DFT results

Calculations on S hopping between interstitial positions in cubic purple plague [No. 225] (S kicks out a host Au in its rest configuration, highest-energy saddle point for 3D diffusion, 2×Al and 2×Au around S, displaced host Al) with r2SCAN yield a net Bader charge of sulfur of -1.25 e and a Bader atomic volume of sulfur of 22.4 Å³.
With r2SCAN, we obtain for a complex of a W substitutional on Mo and a missing S atom in 2H-molybdenum disulfide (2H polytype, at the measured lattice, charge 0, atom: S with 1 W at 2.38 Å and 2 Mo at 2.41 to 2.42 Å, 2.4 Å from the defect) a S Bader charge q (ground state) of -0.63 e and a S Bader charge variation ΔQ with respect to the perfect lattice of -0.01 e.
With r2SCAN, we obtain for interstitial S in PtAl2 [Fm-3m] (most stable site, S takes a site of Pt and pushes that atom out, S next to 8 Al, host Pt displaced off the lattice sites) a net Bader charge of sulfur of -1.84 e and a Bader atomic volume of sulfur of 26.8 Å³.